Computed values

We ran DFT-r2SCAN on Al2LaPd3 [P6/mmm, No. 191] and found that its formation energy per atom is -0.90 eV/atom.
When ATS-type GaPO4 with Ge and a proton is calculated with PBE-D4, the binding energy of NH3 is 113 kJ/mol, the binding energy of H2O is 61.2 kJ/mol, the binding energy of PH3 is 46.1 kJ/mol and the PLD is 5.8 Å.